At the optB88-vdW//rev-vdW-DF2 level, Al(N(CH3)2)2(EtCp) adsorbed on Al-terminated NiAl(100) (remark: the same calculation in rev-vdW-DF2 missed its lab check; an adsorbate's ring lies on the surface, and has nearly left its metal; some starts fell apart, so it may be short-lived) shows an adsorption energy (negative if bound) of -4.38 eV and a formation energy (against Al(s), CH4(g), NH3(g) and H2(g)) of 5.61 eV. At the HSE06-D3//r²SCAN+rVV10 level, RuCp2 adsorbed on AlN(0001), with OH on three in four of the top Al atoms and H2O on the rest (adsorbed as the whole molecule, 1.00 per square nanometre) (remark: not checked against measurements; the slab has an unscreened polarization field; the surface is metastable, as it has a lower form; a bond of the surface opens) shows an adsorption energy (negative if bound) of -0.61 eV. At the rev-vdW-DF2 level, SiCl4* on Rh(100) (remark: this method missed its lab check) shows an adsorption energy (negative if bound) of -0.62 eV and a formation energy (against HCl(g), SiH4(g) and H2(g)) of -3.77 eV. According to r²SCAN+rVV10, GaEt3 adsorbed on 4H-SiC(0001), with one H on each top Si atom (adsorbed as the whole molecule, 1.02 per square nanometre) (remark: not checked against measurements) has an adsorption energy (negative if bound) of -0.56 eV. According to RPBE//rev-vdW-DF2, MoCl4 on Al-precovered Mo(321) (5.4 Al/nm²) (slab cell with a surface area of 1.11 nm²) (remark: the same calculation in rev-vdW-DF2 missed its lab check on clean surfaces; it may split as it lands) has an adsorption energy (negative if bound) of -2.69 eV. At the rev-vdW-DF2 level, CH3OH on Ru(10-15) at an initial Cp coverage of 1.8 nm⁻² (slab cell with a surface area of 1.69 nm²) (remark: this method missed its lab check on clean surfaces) shows an adsorption energy (negative if bound) of -0.82 eV. According to RPBE-D3//r²SCAN+rVV10, Ta(NMe2)5 adsorbed on fluorinated wurtzite ZnO(10-10), with 11.9 F per nm² (adsorbed as the whole molecule, 0.50 per square nanometre) (remark: not checked against measurements; the gap nearly closes, so it's sensitive to the cell and method; the surface is metastable, as it has a lower form; a bond of the surface opens) has an adsorption energy (negative if bound) of -1.95 eV. At the optB88-vdW//rev-vdW-DF2 level, H2_ad on the IrAl(110) facet terminated by both Al and Ir and already bearing CH3 at a surface density of 8.8 nm⁻² (slab cell with a surface area of 1.02 nm²) (remark: the same calculation in rev-vdW-DF2 missed its lab check on clean surfaces) shows an adsorption energy (negative if bound) of -0.08 eV. At the RPBE//rev-vdW-DF2 level, Al(CH3)3 adsorbed on Al/Sc-terminated Al3Sc(111) precovered with 5.2 I per nm² (1.16 nm² cell) (remark: the same calculation in rev-vdW-DF2 missed its lab check on clean surfaces) shows an adsorption energy (negative if bound) of 0.43 eV. According to rev-vdW-DF2, Ni(iPr-dad)2 adsorbed on Ni/Si-terminated NiSi(111) precovered with 1.3 N(CH3)2 per nm² (1.54 nm² cell, iPr-dad: 1,4-diisopropyl-1,4-diazabutadiene) (remark: this method missed its lab check on clean surfaces) has an adsorption energy (negative if bound) of -1.68 eV and a change in adsorption energy from the clean surface (positive if weaker) of 0.18 eV. At the optB88-vdW//rev-vdW-DF2 level, N2O on O-precovered Ir(111) (9.7 O/nm²) (slab cell with a surface area of 1.03 nm²) (remark: the same calculation in rev-vdW-DF2 missed its lab check on clean surfaces; the search may have missed a lower arrangement of the layer) shows an adsorption energy (negative if bound) of -0.30 eV. According to RPBE//rev-vdW-DF2, EtCpH adsorbed on Si-terminated NiSi2(111) precovered with 13.0 Si per nm² (1.15 nm² cell, EtCpH: 1-ethylcyclopentadiene) (remark: the same calculation in rev-vdW-DF2 missed its lab check on clean surfaces; the surface itself rearranges) has an adsorption energy (negative if bound) of -0.20 eV and a change in adsorption energy from the clean surface (positive if weaker) of 0.01 eV. According to HSE06-D3//r²SCAN+rVV10, InMe3 adsorbed on Ge(100)-(2×1), with one SH and one H on each dimer, and every SH on the same side of the row (coverage 0.78 per nm², intact) (remark: not checked against measurements; at best metastable, as a reacted form is lower in r2SCAN+rVV10) has an adsorption energy (negative if bound) of -0.80 eV. According to r²SCAN+rVV10, MoCl5/r-TiO2(110) (clean) (adsorbed as the whole molecule, 0.87 per square nanometre) (remark: not checked against measurements; depends on the slab's thickness; at best metastable, as a reacted form is lower in r2SCAN+rVV10) has an adsorption energy (negative if bound) of -1.02 eV. At the rev-vdW-DF2//r²SCAN+rVV10 level, Si2H6 adsorbed on Si(111), with one CH3 on each top Si atom (coverage 0.87 per nm², intact) (remark: not checked against measurements) shows an adsorption energy (negative if bound) of -0.22 eV. According to ωB97M-V//r²SCAN+rVV10, CO adsorbed on α-cristobalite SiO2(101) with 4.9 NH2 per nm² (coverage 0.61 per nm², intact) (remark: not checked against measurements; the surface is metastable, as it has a lower form; at best metastable, as a reacted form is lower in r2SCAN+rVV10) has an adsorption energy (negative if bound) of -0.20 eV. At the ωB97M-V//r²SCAN+rVV10 level, SiH2(NHtBu)2 adsorbed on a free monolayer of WS2 (coverage 0.72 per nm², intact) (remark: not checked against measurements) shows an adsorption energy (negative if bound) of -0.81 eV. According to r²SCAN+rVV10, CoCp(CO)2 adsorbed on bare GaN(10-10) (coverage 1.01 per nm², intact) (remark: not checked against measurements) has an adsorption energy (negative if bound) of -2.85 eV. At the rev-vdW-DF2 level, NiCl2 adsorbate on delta-Ni2Si(100) indexed with b < a < c, Ni termination, precovered with H at 11.5 nm⁻² (slab cell with a surface area of 1.05 nm²) (remark: this method missed its lab check on clean surfaces) shows an adsorption energy (negative if bound) of -2.64 eV and a change in adsorption energy from the clean surface (positive if weaker) of 1.24 eV. According to RPBE, OH adsorbed on the clean Ag(111) surface (adsorbed as the whole molecule, 0.87 per square nanometre) (remark: the same calculation in r2SCAN+rVV10 missed its lab check) has an adsorption energy (negative if bound) of -2.21 eV. At the r²SCAN+rVV10//rev-vdW-DF2 level, SiH3Cl/Si-terminated Mo3Si(110) with an Mo precoverage of 17.7 nm⁻² (slab cell with a surface area of 1.35 nm²) (remark: the same calculation in rev-vdW-DF2 missed its lab check on clean surfaces; an adsorbed state may be short-lived; it may split as it lands) shows an adsorption energy (negative if bound) of -0.96 eV. At the r²SCAN+rVV10 level, CoCp(CO)2 adsorbed on fluorinated monoclinic ZrO2(-111), with 18.0 F per nm² (adsorbed as the whole molecule, 0.75 per square nanometre) (remark: not checked against measurements; the surface is metastable, as it has a lower form; a bond of the surface opens) shows an adsorption energy (negative if bound) of -0.90 eV. At the RPBE//rev-vdW-DF2 level, CH3Cl on the mixed hafnium/nitrogen-terminated HfN (100) surface (remark: the same calculation in rev-vdW-DF2 missed its lab check) shows an adsorption energy (negative if bound) of 0.01 eV and a formation energy (against CH4(g), HCl(g) and H2(g)) of 0.95 eV. According to r²SCAN+rVV10//rev-vdW-DF2, H2O adsorbed on Al/Cu-terminated θ-CuAl2(101) (remark: the same calculation in rev-vdW-DF2 missed its lab check) has an adsorption energy (negative if bound) of -0.66 eV. According to ωB97M-V//r²SCAN+rVV10, MoO2Cl2 adsorbed on GaAs(100)-(2×2), ending in As-S pairs (coverage 0.78 per nm², intact) (remark: not checked against measurements) has an adsorption energy (negative if bound) of -0.80 eV. At the RPBE//rev-vdW-DF2 level, the CH(SiI3)CHCHCHCH ring adsorbed on Si/Ti-terminated Ti5Si3(0001) (remark: the same calculation in rev-vdW-DF2 missed its lab check; the program warned about an electronic state; some starts fell apart, so it may be short-lived) shows an adsorption energy (negative if bound) of -0.52 eV and a formation energy (against HI(g), SiH4(g), CH4(g) and H2(g)) of 4.36 eV. According to RPBE//rev-vdW-DF2, Ni(PF3)4 adsorbed on the Al-terminated Ni2Al3(10-11) surface (remark: the same calculation in rev-vdW-DF2 missed its lab check) has an adsorption energy (negative if bound) of 0.20 eV and a formation energy (against Ni(s), HF(g), PH3(g) and H2(g)) of -5.31 eV. At the optB88-vdW//rev-vdW-DF2 level, SiH2Cl2 adsorbed on Co/Si-terminated CoSi(100) precovered with 0.6 iPr-dad per nm² (1.56 nm² cell, iPr-dad: 1,4-diisopropyl-1,4-diazabutadiene) (remark: the same calculation in rev-vdW-DF2 missed its lab check on clean surfaces; an adsorbed state may be short-lived) shows an adsorption energy (negative if bound) of -1.90 eV. At the RPBE-D3//r²SCAN+rVV10 level, Ti(OiPr)4 adsorbed on hydroxylated rutile SnO2(110), with 4.7 terminal OH and 4.7 bridging OH per nm² (coverage 0.58 per nm², intact) (remark: not checked against measurements; depends on the slab's thickness; at best metastable, as a reacted form is lower in r2SCAN+rVV10) shows an adsorption energy (negative if bound) of -1.21 eV. According to r²SCAN+rVV10//rev-vdW-DF2, RuCp2 adsorbed on Al-terminated RuAl(100) precovered with 16.1 H per nm² (slab cell with a surface area of 1.61 nm²) (remark: the same calculation in rev-vdW-DF2 missed its lab check on clean surfaces) has an adsorption energy (negative if bound) of -1.65 eV. At the optB88-vdW//rev-vdW-DF2 level, I/NbSi2(10-12) (adatom, Si-terminated surface, preadsorbed F at 7.8 nm⁻²) (slab cell with a surface area of 1.53 nm²) (remark: the same calculation in rev-vdW-DF2 missed its lab check on clean surfaces; the surface itself rearranges; the layer has a lower arrangement that the search missed) shows an adsorption energy (negative if bound) of -2.71 eV and a change in adsorption energy from the clean surface (positive if weaker) of 0.06 eV. At the rev-vdW-DF2//r²SCAN+rVV10 level, EtOH adsorbed on β-Si3N4(0001) with 6.0 Si-H and 6.0 NH per nm² (adsorbed as the whole molecule, 0.67 per square nanometre) (remark: not checked against measurements) shows an adsorption energy (negative if bound) of -0.49 eV.